Computed values

| Crystal | Symmetry | System | Method | Total magnetic moment per atom [Bohr magnetons per atom] |
|---|---|---|---|---|
| trigonal Fe3Sr3Si2SbO14 | P321 | spins up-up-down | rMGGAC | 0.22 |